{"formula": "YAG (yttrium aluminum garnet)", "case": "Au replacing Y", "xc": "DFT-r2SCAN", "remark": "the spin is unsure", "μ_Au in the PAW sphere at defect charge state q = -1 [μB]": 0.52}